Simulation summary

## Co1 Nb3 O24 P6 [P1]
r²SCAN+U results
stiffness coefficient c45: 4.6 GPa
stiffness coefficient c46: 2.6 GPa
stiffness coefficient c56: 5.5 GPa

## Ag3 La4 Zn1 [Pmm2]
DFT (r2SCAN) results
stiffness coefficient c44: 13.9 GPa
stiffness coefficient c55: 1.7 GPa
stiffness coefficient c66: 23.4 GPa

## Ga1 Nb2 Pt1 [P21/m]
DFT (r2SCAN) results
stiffness coefficient c44: 55.4 GPa
stiffness coefficient c55: 65.2 GPa
stiffness coefficient c66: 74.4 GPa
stiffness coefficient c15: 2.4 GPa
stiffness coefficient c25: 17.9 GPa
stiffness coefficient c35: -29.8 GPa

## Cr1 Se4 Ta2 [C2/m]
DFT (r2SCAN) results
stiffness coefficient c44: 59.3 GPa
stiffness coefficient c55: 43.3 GPa
stiffness coefficient c66: 29.7 GPa
stiffness coefficient c15: -12.5 GPa
stiffness coefficient c25: 12.1 GPa
stiffness coefficient c35: -2.9 GPa

## Ga2 Mn1 Ni1 Pt2 Ti2 [P-4m2]
DFT (r2SCAN) results
stiffness coefficient c11: 198 GPa
stiffness coefficient c12: 133 GPa
stiffness coefficient c13: 137 GPa
stiffness coefficient c33: 188 GPa
stiffness coefficient c44: 72.0 GPa
stiffness coefficient c66: 80.3 GPa

## As3 Ge1 Ir4 La2 [P-4m2]
DFT (r2SCAN) results
stiffness coefficient c11: 227 GPa
stiffness coefficient c12: 125 GPa
stiffness coefficient c13: 130 GPa
stiffness coefficient c33: 253 GPa
stiffness coefficient c44: 75.5 GPa
stiffness coefficient c66: 60.3 GPa

## H6 Hf1 Rb2 [Ama2]
DFT (r2SCAN) results
stiffness coefficient c11: 110 GPa
stiffness coefficient c12: 16.5 GPa
stiffness coefficient c13: 12.7 GPa
stiffness coefficient c22: 55.2 GPa
stiffness coefficient c23: 19.9 GPa
stiffness coefficient c33: 60.1 GPa

## Ca1 O4 Te1 [P21/c]
DFT (r2SCAN) results
stiffness coefficient c44: 122 GPa
stiffness coefficient c55: 61.3 GPa
stiffness coefficient c66: 115 GPa
stiffness coefficient c15: 51.8 GPa
stiffness coefficient c25: -12.9 GPa
stiffness coefficient c35: 22.8 GPa

## B2 Ca1 Ir2 [Fddd]
DFT (r2SCAN) results
stiffness coefficient c44: 68.8 GPa
stiffness coefficient c55: 93.7 GPa
stiffness coefficient c66: 88.0 GPa

## CoFeP2O7 [P1]
r²SCAN+U results
stiffness coefficient c44: 70.0 GPa
stiffness coefficient c55: 64.2 GPa
stiffness coefficient c66: 81.2 GPa
stiffness coefficient c14: -5.5 GPa
stiffness coefficient c15: 11.2 GPa
stiffness coefficient c16: 8.3 GPa

## CuZn2(AsO4)2 [P-1]
DFT (r2SCAN) results
stiffness coefficient c24: 4.0 GPa
stiffness coefficient c25: 12.9 GPa
stiffness coefficient c26: -13.7 GPa
stiffness coefficient c34: 7.2 GPa
stiffness coefficient c35: 15.7 GPa
stiffness coefficient c36: -10.9 GPa

## Cu1 Mg1 Mn4 O8 [P1]
r²SCAN+U results
stiffness coefficient c11: 294 GPa
stiffness coefficient c12: 85.7 GPa
stiffness coefficient c13: 118 GPa
stiffness coefficient c22: 259 GPa
stiffness coefficient c23: 130 GPa
stiffness coefficient c33: 197 GPa